amorphous In-Ga-Zn oxide (In:Ga:Zn = 2:2:1), Ga atom (neighbours O at 1.85, 1.87, 1.87 and 1.88 Å; nearest metal In at 3.17 Å; 3.57 Å from the defect) at interstitial H (charge +1; as a hydroxyl; nearest metals Ga at 2.3 Å, Ga at 2.3 Å, Zn at 2.4 Å, Zn at 2.5 Å and In at 2.6 Å) by r2SCAN ΔSCF (remark: not checked against measurements; a learned potential made the glass; includes a lasting rearrangement of the glass; without the cell's charged background, about 0.2 eV higher per unit of positive charge) → Ga 2p XPS binding energy shift vs. the mean over Ga atoms in the defect-free film 0.45 eV
gas-phase DEA reaction MoF3Cl2 + e⁻ → MoF3Cl⁻ + Cl by CCSD(T)//ωB97X-D3(BJ) (remark: not checked against measurements; some of this molecule's thresholds have a large triples correction) → thermochemical threshold at 0 K -0.13 eV
adsorbate-free Ru (0001) facet, B atom (bonded to 3 H, and to 3 Ru of the surface) of intact adsorbed BH3, coverage 0.99 per nm² by PBEsol ΔSCF on r2SCAN+rVV10 geometries (remark: its lab check passed, but had no case like this) → binding energy of the B 1s photoemission line (zero at the Fermi level, calibrated using one measured line) 189.02 eV
sublimation of CdCl2, layered structure, space group R-3m, 1 formula unit per primitive cell by rev-vdW-DF2 (remark: this method missed its lab check on differences between like compounds; probably too high, as the crystal has no thermal expansion or disorder) → Δ_subS at 298 K and 1 bar 169 J/(mol K)
CH3C(C)CH adsorbed on Al/Sc-terminated Al3Sc(111) by r2SCAN+rVV10//rev-vdW-DF2 (remark: the same calculation in rev-vdW-DF2 missed its lab check) → formation energy relative to CH4(g) and H2(g) 4.48 eV
free-standing 2H-MoSe2 monolayer containing Zr_Mo beside V_Se by HSE (remark: such values missed their lab check) → E(2-/-) - E_VBM 1.58 eV, E_CBM - E(2-/-) 0.40 eV, vacuum-referenced (-1/-2) charge transition level -4.15 eV
α-cristobalite SiO2(101) with 4.9 NH2 per nm², band of the C-H stretch of CH2 bonded to C and N (the lower in wavenumber of 2 such; 5 modes per cell) at the reacting site after the step N-H* + Hf(NEtMe)4 → N-Hf(NEtMe)3* + HNEtMe, 1.6 nm² cell by r2SCAN+rVV10 (remark: one of several forms of this termination; the product may have lower forms) → mean length of the bonds involved in the stretch 1.104 Å, longitudinal interatomic force constant (Cartesian IFC) of the bond 26.5 eV/Å²
Al7InN8 (Cm, monoclinic), Ta_{In} center, an ordered alloy by r2SCAN with HSE06 band edges (remark: such peaks were too low in GaN) → free-to-bound emission peak (radiative hole capture, initial q = +1) 2.72 eV
TiAl2 (Cmmm, orthorhombic), V_{Ti} center, with the a axis shorter than b by RPBE + dilute-defect thermodynamics with r2SCAN vibrations (remark: the same calculation in r2SCAN missed its lab check on diffusion in compounds) → log₁₀ of the thermal-equilibrium defect concentration per lattice site at 400 °C at exact stoichiometry -9.3, log10 of the equilibrium defect concentration per lattice site at 400 °C with 0.2 at.% excess Al -5.9, log10 of the equilibrium defect concentration per lattice site at 400 °C with 0.2 at.% excess Ti -12.7
cyclo[C(C)CHCHCHCHCH](ads) → CHCHCHCHCHCC(ads) on Mo(110) by harmonic transition-state theory on RPBE//rev-vdW-DF2 → log10 of the forward rate coefficient in s⁻¹ at 200 °C 5.2, log10 of the forward rate coefficient in s⁻¹ at 300 °C 6.6, log10 of the forward rate coefficient in s⁻¹ at 400 °C 7.6, log₁₀ of the backward rate constant k_b (s⁻¹) at 300 °C 2.4
aqueous ligand substitution [TiF5(H2O)]⁻ + F⁻ → [TiF6]²⁻ + H2O by ωB97M-V/C-PCM//B3LYP-D4 with no outer waters (remark: the same calculation in ωB97M-V/SMD missed its lab check) → log10 of the association constant at 25 °C 14.8
polar Pca2₁ ZrO2 containing Ga on 6.25% of cation sites together with compensating O-site vacancies on 1.56% of O sites, (111) film at 0% biaxial strain, one quasi-random Zr30Ga2O63 cell by GGA-PBEsol (remark: not checked against measurements) → average clamped static dielectric constant 29.2, out-of-plane static dielectric constant at fixed strain 30.9, mean electronic dielectric constant 5.44, long-axis (a) static dielectric constant, strain-clamped 22.5, static dielectric constant along b at fixed strain 29.2, static dielectric constant along the polar c axis at fixed strain 35.9
clean (001) surface of C54-type TiSi2, reaction RuCpEt(CO)2 → Ru(C5H5)Et(CO)* + CO* (RuCpEt(CO)2 = dicarbonyl(cyclopentadienyl)(ethyl)ruthenium), 1.57 nm² cell, gas at 10 Pa by transition-state theory on r2SCAN+rVV10 (remark: this method missed its lab check on sticking probabilities; a higher saddle may lie on the way; includes a rearrangement of the surface; other bonds change too; the adsorbed molecule has a nearly broken bond; the slab has a lower form) → log10 of the pre-exponential factor for the reaction from the adsorbed state in s⁻¹ at 250 °C 12.7, decadic logarithm of the rate coefficient in s⁻¹ for reaction out of the adsorbed state at 250 °C 11.2
Os (P6_3/mmc, hexagonal), Ru diffusing by the vacancy mechanism, on Os's site, paired with a vacancy of Os by r²SCAN → QTAIM (Bader) net atomic charge of Ru at the saddle point 0.06 e, magnetic moment of Ru at the transition state 0.0 μ_B, relaxation volume at the saddle point -1.5 Å3, shortest Ru-Os interatomic distance at the saddle point 2.40 Å
CH3Cl* → CH3* + Cl* on Ni/Si-terminated NiSi(111) by r2SCAN+rVV10//rev-vdW-DF2 (remark: the same calculation in rev-vdW-DF2 missed its lab check) → barrier height from the adsorbed reactant to the transition state 0.36 eV, E_TS relative to the gas-phase reactant -0.09 eV
rutile (110) TiO2/SiO2 SL, 2 and 2 cation planes in turn, stress-free, space group Pmma, the ideal rutile cell's axes a ≤ b by PBEsol on r2SCAN+rVV10 geometries (remark: not checked against measurements) → mean Born dynamical charge of titanium in the a direction 5.21 e, mean Born effective charge Z*_bb of Ti 5.21 e, Born effective charge along c averaged over all Ti ions 7.63 e, mean Born dynamical charge of silicon in the a direction 4.54 e, mean Born effective charge Z*_bb of Si 4.54 e, Born effective charge along c averaged over all Si ions 4.19 e
Zn11Ca (I4_1/amd, tetragonal), r2SCAN structure by r2SCAN + Boltzmann transport with a constant mean free path (remark: this method missed its lab check; the mean Hall coefficient's sign depends on the scattering that is assumed; the bands' parts of the mean Hall coefficient nearly cancel, so unequal scattering could change even its sign) → weak-field ordinary Hall coefficient at 295 K with the magnetic field along the a axis 2.88 ×10⁻¹⁰ m³/C, normal Hall coefficient at 295 K in a weak magnetic field parallel to c (negative for n-type conduction) 2.16 ×10⁻¹⁰ m³/C, 295 K ordinary Hall coeff. (low field, avg. over directions, − for electrons, + for holes) 2.64 ×10⁻¹⁰ m³/C
substitutional S on the Ni site of the Σ9(221)[1-10] symmetric tilt grain boundary in CsCl-type NiAl, 4.06 solute atoms per nm² by r2SCAN + Landauer transport (remark: this method missed its lab check on pure metals' clean boundaries; a lower structure may exist; the solute changed the boundary's structure; may not be converged) → segregation-induced change in GB specific resistance 0.42 fΩ m², resistance-area product 1.54 fΩ m², average reflection probability R 62.0 %, G/A (Landauer) 0.4027 ×10¹⁵ S/m²
pseudomorphic Cu on W(100) by r2SCAN+rVV10 → ε = (a_∥ − a_0)/a_0, with a_0 from the film's own fcc (100) 25.6 %, lattice mismatch strain of the film against bcc (100) at the same volume per atom (positive if the film is stretched) 11.9 %
gaseous NbO(NH2), name: amidooxoniobium by ωB97X-D3(BJ) → Nb–O distance 1.690 Å, Nb–N distance 1.988 Å, angle N-Nb-O 115 °
Mo(NtBu)2(NMe2)2 adsorbed on hydroxylated monoclinic HfO2(-111), with 2.3 terminal OH and 2.3 bridging OH per nm², coverage 0.57 per nm², intact by RPBE-D3//r2SCAN+rVV10 (remark: not checked against measurements) → binding energy to the surface (negative if bound) -1.53 eV
dissociation of adsorbed AlCl3 into adsorbed AlCl2 and Cl on Rh(211) by rev-vdW-DF2 (remark: this method missed its lab check; it probably has a faster way to split) → barrier height from the adsorbed reactant to the transition state 0.02 eV, E_TS relative to the gas-phase reactant -3.02 eV
B substituting for Si at the coincidence interface of Si-terminated NiSi2(111) with Ti-terminated TiN(111), one solute atom per 0.88 nm², matched at 7:12 surface cells, rotated by 10.9°, TiN strained by -2.8% and -2.8% by RPBE (remark: the same calculation in r2SCAN missed its lab check; an idealized interface, with no sites tried inside the TiN; the conductor would break within itself first) → change in ideal work of separation per segregant atom, Rice-Wang thermodynamic model, segregant on the NiSi2 fracture surface (negative if embrittling) 0.59 eV
polar orthorhombic (Pca21) Hf0.25Zr0.75O2 with Sc on 6.25% of the cation sites and compensating vacancies on 1.56% of the O sites, stress-free, one quasi-random Zr23Hf7Sc2O63 cell by LDA (remark: not checked against measurements) → unit-cell edge length a 5.195 Å, unit-cell edge b 5.006 Å, cell length c 5.033 Å